Q: What does revPBE0 give for C4H24Cl2N8NiO8Se4 [P-1]?
A: The magnetization M is 0.04 Bohr magnetons per atom.

Task: estimate the r2SCAN+D3(BJ) result for CuSnO2 [C2/m] (-4.5% (010) biaxial strain, out-of-plane dimension fixed).
Answer: magnetization M 0.00 Bohr magnetons per atom